Calculated properties

ωB97X-D3(BJ) gives the product complex in the SiCl3 + NH3 abstraction channel of the gas-phase SiHCl3 + NH2 reaction (spin doublet) an entropy difference ΔS vs. free reactants (298 K, 1 bar) of -121.3 J/(mol K), a Si–N distance for the extra bond between the two reactants of 2.42 angstrom, a Mayer bond order for the additional inter-reactant Si-N bond of 0.28, a total Hirshfeld charge of the reactant 1 fragment of -0.08 e and a net spin population on the first reactant fragment of 0.88.
r²SCAN+rVV10 gives a free-standing (111) film of 4 cation layers cut from polar orthorhombic (Pca21) ZrO2 (polar axis c, bare) (remark: not checked against measurements) an avg. O bond length (O CN = 2, negative polar face) of 2.00 angstrom, an average Bader charge of O bonded to 2 cations at the negative polar face of -1.25 e, an avg. O bond length (O CN = 3, negative polar face) of 2.15 angstrom, an average Bader charge of O bonded to 3 cations at the negative polar face of -1.34 e, an avg. O bond length (O CN = 4, negative polar face) of 2.21 angstrom and an average Bader charge of O bonded to 4 cations at the negative polar face of -1.34 e.
transition-state theory on HSE06-D3(BJ)//r²SCAN+rVV10 predicts that tetrakis(tert-butoxo)hafnium adsorbed on a full inhibitor layer of butylphosphonic acid (bound by BuPO3H2 + OH* → PC4H10O3* + H2O; 3.4 per nm²) on non-crystalline SiO2 with 4.1 surface OH groups per square nanometer (1.45 nm² supercell) (remark: not checked against measurements; crowded by its periodic images; one patch of a glass that a learned potential made; the slab has a lower form; with estimated vibrations) has an Arrhenius E_des for intact molecular desorption at 250 °C of 0.87 eV, a log10 k_des (k_des in s⁻¹) for desorption of the intact molecule at 150 °C of 10.4 and a log10 k_des (k_des in s⁻¹) for desorption of the intact molecule at 250 °C of 12.4.
transition-state theory on optB88-vdW//r²SCAN+rVV10 predicts that the reaction [C2H2N3]H* + HfCp(NMe2)3 → [C2H2N3]Hf(C5H5)(NMe2)2* + HNMe2 (HfCp(NMe2)3 = (cyclopentadienyl)tris(dimethylamido)hafnium) at a full inhibitor layer of 1,2,4-triazole (bound by triazole → C2H3N3*; 3.8 per nm²), less one molecule per cell, on Ru(0001) (clean surface) (in-plane cell area 1.57 nm², pressure of the gas 10 Pa) (remark: not checked against measurements; an unconfirmed saddle; the separated products may be too high; with estimated vibrations) has a log10 of the net rate per site in s⁻¹ at 150 °C, ignoring competing reactions of 1.7, a log10 of the net rate per site in s⁻¹ at 250 °C, ignoring competing reactions of 0.1 and a log10 of the net rate per site in s⁻¹ at 350 °C, ignoring competing reactions of -1.0.
LDA gives Zr-doped rutile TiO2 (1 Zr replacing Ti in 8 formula units) ((110) film coherently strained to RuO2, space group C2, ideal rutile axes with a ≤ b) (remark: not checked against measurements; functionals give different space groups; for one orientation of the dopants) an a-axis lattice constant of 4.482 angstrom, a b of 4.482 angstrom, a c of 3.077 angstrom, a cell volume divided by the number of formula units of 30.91 Å³ and a maximum angular distortion of the unit cell from 90° of 0.8 degrees.
r²SCAN+rVV10 predicts that an unsupported 8-cation-layer (011) slab cleaved from ferroelectric o-HfO2 (Pca21) (polarization along c, H2O adsorbed on both sides, 3 per side per 37 Å² surface cell) (remark: not checked against measurements) has a mean cation Bader charge Q_B in cation layer 7 from the positively polarised surface of 2.66 e and a mean cation Bader charge Q_B in cation layer 8 from the positively polarised surface of 2.67 e.
RPBE on r²SCAN+rVV10 geometries gives Y adatom on free-standing DV-graphene (remark: the same calculation in r2SCAN+rVV10 missed its lab check) a binding energy at the most stable site, relative to the free atom (positive = bound) of 4.30 eV, a transition-state energy relative to the isolated atom, for passage through the sheet of -2.14 eV, an energy relative to an adatom on the pristine sheet at its deepest site of -3.35 eV and an energy at the through-sheet saddle point with respect to an adatom on the defect-free sheet of -1.19 eV.
HSE06 on r²SCAN+rVV10 geometries gives substoichiometric polar Pca2_1 Hf0.25Zr0.75O2 with uncompensated oxygen vacancies occupying 4.69% of the O sublattice (zero external stress, single Zr24Hf8O61 SQS cell, lowest-lying free (unconstrained) switching path found, 32-f.u. cell) (remark: not checked against measurements; the saddle didn't fully converge; the saddle is unconfirmed; a path that begins at a vacancy wasn't tried) a polarisation switching barrier of 46.5 meV per formula unit.
r²SCAN+rVV10//rev-vdW-DF2 predicts that the sublimation Ga2(C7H17N2)2H4(s) → Ga2(C7H17N2)2H4(g) (C7H17N2 has SMILES CN(C)CC(C)(C)C[NH-]) (molecular crystal, space group P21/c, 2 formula units per primitive cell) (remark: the same calculation in rev-vdW-DF2 missed its lab check on differences between like compounds) has an electronic energy change on sublimation (no vibrational terms) of 140.2 kJ/mol and a ΔH_sub(298 K) estimated as ΔE_static − 2RT of 135.3 kJ/mol.
binary-encounter-Bethe (BEB) theory on Hartree-Fock orbitals with an ωB97M-V threshold gives gaseous AsH2(OH) (name: hydroxyarsine) (remark: not checked against measurements) an electron-impact ionization rate constant (Maxwellian EEDF, T_e = 2 eV) of 1.5e-16 m³/s, an electron-impact ionization rate constant (Maxwellian EEDF, T_e = 3 eV) of 1.3e-15 m³/s, an electron-impact ionization rate constant (Maxwellian EEDF, T_e = 5 eV) of 8.3e-15 m³/s and an electron-impact ionization rate constant (Maxwellian EEDF, T_e = 10 eV) of 4.3e-14 m³/s.
r2SCAN predicts that vacancy-compensated antipolar Pbca-Hf0.5Zr0.5O2 (12.5 cation% Gd, 6.25 cation% Si, 3.12% of O sites vacant) (no applied stress, one SQS realization with cell contents Hf13Zr13Gd4Si2O62) (remark: not checked against measurements; 4f levels left out) has a theoretical band-gap energy (counting any defect levels) of 4.20 eV.
r2SCAN predicts that RuSi in Pm-3m (in tension along [111], other stresses relaxed) (remark: past the first instability in r2SCAN) has an elastic strain energy per atom under a tensile strain of 10% of 69.9 meV atom⁻¹, an elastic strain energy per atom under a tensile strain of 12.5% of 102.6 meV atom⁻¹, an elastic strain energy per atom under a tensile strain of 15% of 137.7 meV atom⁻¹, an elastic strain energy per atom under a tensile strain of 17.5% of 174.1 meV atom⁻¹, an elastic strain energy per atom under a tensile strain of 20% of 211.0 meV atom⁻¹ and an elastic strain energy per atom under a tensile strain of 22.5% of 247.8 meV atom⁻¹.
ωB97M-V//ωB97X-D3(BJ) predicts that gaseous ClO2F (name: fluorodioxochlorine) (remark: not checked against measurements) has an ionization energy without geometry relaxation of 12.96 eV, an adiabatic ionisation potential (AIP) for forming the cation as weakly bound fragments of 12.53 eV, an electron affinity (vertical) of 0.23 eV and an adiabatic electron affinity (anion strongly elongated) of 2.31 eV.
ωB97M-V//ωB97X-D3(BJ) predicts that the gas-phase dissociation AsS2⁺ (rearranged) → AsS + S⁺ (remark: not checked against measurements) has a reaction energy for dissociation at 0 K of 5.20 eV.
HSE06 on r²SCAN geometries predicts that a Ga atom (bonded to 4 O; to 5 O without the defect; 3.83 Å from the defect) at interstitial H (charge -1; as a hydroxyl; nearest metals Zn at 2.5 Å, Zn at 2.5 Å, Zn at 2.6 Å, In at 2.7 Å and In at 2.7 Å) in amorphous In-Ga-Zn oxide (In:Ga:Zn = 2:1:3) (remark: such values missed their lab check; a learned potential made the glass; metals trap two of the electrons, and in HSE06 such forms are almost never as stable as charge +1; includes a lasting rearrangement of the glass) has a gallium-71 quadrupolar coupling C_Q of -24.2 MHz.
optB88-vdW//rev-vdW-DF2 predicts that MoOBr3 on the (321) surface of molybdenum (remark: the same calculation in rev-vdW-DF2 missed its lab check; some starts fell apart, so it may be short-lived) has a ΔE_ads (negative for stable adsorption) of -6.71 eV and a formation energy relative to Mo(s), HBr(g), H2O(g) and H2(g) of -7.74 eV.
LAK on r²SCAN geometries predicts that an O atom (bonded to 4 In at 2.09 to 2.40 Å) in amorphous indium gallium zinc oxide with an atomic ratio of In:Ga:Zn = 3:1:2 (defect-free, melt-quenched sample 6) (remark: such values missed their lab check; a learned potential made the glass) has a NQCC C_Q for ¹⁷O of 1.77 MHz.
r²SCAN+rVV10 predicts that a shorted capacitor of polar (Pca21) Hf0.5Zr0.5O2 (001) between Mo(001) electrodes (8 cation planes thick, ordered alloy, bcc Mo strained to fit the film, abrupt single-domain model, polarization counted from cubic fluorite, at the interface that the polarization points away from) (remark: not checked against measurements; the electrode is strained by up to 5.6%) has an interfacial separation (outermost film cations to first electrode plane) of 2.83 angstrom, an electrode rumpling (first atomic layer) of 0.11 angstrom, an area-normalized Bader charge of the adjacent half-electrode of 3.04 e/nm², a mean Bader charge q_Bader of the film's outermost O of -1.25 e and a maximum vertical offset Δz of the film's O from its outermost cations (positive toward the electrode) of 1.31 angstrom.
rev-vdW-DF2 gives Me-amd adsorbed on Ni/Si-terminated NiSi(010) (axes b < a < c) (Me-amd: N,N'-dimethylacetamidinate) a shortest N–Si bond length between adsorbate and surface of 1.85 angstrom, a longest carbon-nitrogen bond length in the adsorbate of 1.47 angstrom and a d(C–C) in the adsorbate of 1.51 angstrom.
r2SCAN gives an O atom (bonded to 1 In, 1 Ga and 1 Zn; 3.29 Å from the defect) at an O vacancy (charge 0; the missing O was bonded to 1 In, 2 Ga and 1 Zn; nearest metals Ga at 1.7 Å, Ga at 1.7 Å, Zn at 1.8 Å, In at 2.7 Å and Ga at 3.2 Å) in amorphous indium gallium zinc oxide with an atomic ratio of In:Ga:Zn = 1:3:6 (remark: such values missed their lab check; a learned potential made the glass) a NQCC C_Q for ¹⁷O of 5.88 MHz and an asymmetry parameter of the nuclear quadrupole interaction of 0.37.
r²SCAN+rVV10 gives the reaction PH3(g) → PH2* + H* (dissociative adsorption; PH2 goes to the Si atom and H to the Ge atom) at the two atoms of one dimer (bare Si and bare Ge) on H/Si(001)-(2×1), H-covered everywhere but the reaction site (2.36 nm² surface cell) (remark: this method missed its lab check on barriers) an activation energy from the adsorbed state of 0.70 eV, a relative energy of the transition state (zero = separated reactants) of -0.48 eV and a reverse barrier of 1.64 eV.
harmonic transition-state theory on optB88-vdW//rev-vdW-DF2 predicts that the elementary step SiCl3CH2CHCH2* → CH2CHCH2* + SiCl3* on Ni-terminated δ-phase Ni2Si(100) (b < a < c setting) (remark: the same calculation in rev-vdW-DF2 missed its lab check on barriers) has a log10 of the rate constant of the forward reaction in s⁻¹ at 200 °C of -1.6, a log10 of the rate constant of the forward reaction in s⁻¹ at 300 °C of 1.0, a log10 of the rate constant of the forward reaction in s⁻¹ at 400 °C of 2.9, a 300 °C reverse rate constant per site at unit coverages, log10(k/s⁻¹) of -5.5 and a log10 of the reactive sticking probability at 300 °C of -2.9.
B2GP-PLYP-D3(BJ)//ωB97X-D3(BJ) gives electron-impact ion-pair formation from gas-phase IrF(CO)2 producing IrF(CO)⁻ and CO⁺ (remark: not checked against measurements) a thermodynamic energy threshold E_thr at 0 K of 13.55 eV.
RPBE//rev-vdW-DF2 predicts that the reaction SiH2I* → SiHI* + H* on Si-terminated C54-TiSi2(111) has a barrier height from the adsorbed reactant to the transition state of 0.27 eV.
r2SCAN gives a Ga atom (neighbours O at 1.82, 1.82 and 1.87 Å; nearest metal Ga at 2.77 Å; 1.57 Å from the defect) with the most spin in its sphere at an O vacancy (charge +1; the missing O was bonded to 2 Ga and 1 Zn; nearest metals Ga at 1.6 Å, Ga at 1.8 Å, Zn at 2.0 Å, Zn at 3.1 Å and Ga at 3.7 Å) in a-InGaZnO4 at a low density of 5.24 g/cm³ (remark: a learned potential made the glass; this form is never the stable one in HSE06) a s-orbital spin population in the atom's PAW sphere of 0.046 electrons, a p-electron spin moment of the atom within its PAW sphere of 0.087 electrons and a d contribution to the atomic spin moment inside the PAW sphere of 0.018 electrons.
HSE06 gives a pair made of the vacancy and hydrogen in an interstitial position in Si (charge state -1, S = 1, approximately C_3v symmetry) (remark: the ground state is unsure) a total spin population on the H atoms of 0.09 electrons and a total spin population on the Si atoms of 1.91 electrons.
rev-vdW-DF2 gives the reaction 10 TaN(s) + (CH3)2NNH2(g) → 2 Ta5N6(s) + 2 CH4(g) (remark: not checked against measurements) an electronic energy change of the reaction, ΔE of -3.41 eV, a free energy change of the reaction at 200 °C, 1 bar of each gas of -4.39 eV, a free energy change of the reaction at 300 °C, 1 bar of each gas of -4.54 eV and a free energy change of the reaction at 400 °C, 1 bar of each gas of -4.68 eV.
HSE06 gives a double S vacancy on adjacent sites of one atomic plane in an isolated puckered GeS monolayer (remark: such values missed their lab check) a (+/2+) CTL above the VBM of -0.23 eV, a (+/2+) CTL below the CBM of 2.68 eV and a vacuum-referenced (+2/+1) charge transition level of -5.82 eV.
r²SCAN + Boltzmann transport with electron-phonon scattering predicts that cubic ReO3 in #221 (remark: this method missed its lab check) has a phonon-limited electrical resistivity at 295 K of 5.64 uOhm cm and an electron mean free path λ at 295 K, from the ρλ product and the phonon-limited resistivity of 22.9 nm.
harmonic transition-state theory on RPBE//rev-vdW-DF2 gives loss of one Cl atom from adsorbed SiCl2OCH3 to the surface, forming SiClOCH3* and Cl*, on Si-terminated TaSi2(10-12) (remark: the surface itself rearranges) a log10 of the rate constant of the forward reaction in s⁻¹ at 200 °C of 3.4, a log10 of the rate constant of the forward reaction in s⁻¹ at 300 °C of 4.9, a log10 of the rate constant of the forward reaction in s⁻¹ at 400 °C of 5.9 and a 300 °C reverse rate constant per site at unit coverages, log10(k/s⁻¹) of 8.2.
HISS predicts that a pair made of oxygen at the phosphorus position and zinc at the gallium position in GaP (spin state with total moment 0 μB for defect charge 0 and 1 μB for defect charge -1) (remark: one charge is never the lowest (negative U); this method missed its lab check) has an acceptor ionization energy (-/0) of 2.27 eV and a (-/0) CTL below the CBM of 0.27 eV.
transition-state theory on HSE06-D3(BJ)//r²SCAN+rVV10 predicts that the reaction aniline → NHPh* + H* (by N-H scission) on amorphous Al2O3 surface with 7.2 F atoms per nm² (in-plane cell area 1.11 nm², pressure of the gas 10 Pa) (remark: r2SCAN+rVV10 missed its lab check on sticking probabilities; includes a rearrangement of the surface; one patch of a glass that a learned potential made; the slab has a lower form; with estimated vibrations) has a decadic logarithm of the rate coefficient in s⁻¹ for reaction out of the adsorbed state at 250 °C of -5.0.